formula  symmetry  functional  remark  mixing enthalpy with respect to P4̄m2 In₂SbBi and P4̄m2 Al₂SbBi [meV per atom]
ordered Al₁.₅In₀.₅SbBi  Fmm2  SCAN0  doubtful: it includes the strain energy of another functional's geometry  7.407